* RuO4 adsorbed on amorphous SiO2 with 4.1 F per nm², coverage 0.69 per nm², intact: rev-vdW-DF2//r2SCAN+rVV10 (remark: not checked against measurements; one small patch, and a learned potential made the glass; the surface is metastable, as it has a lower form) adsorbate binding energy E_b (more negative = stronger binding) -0.40 eV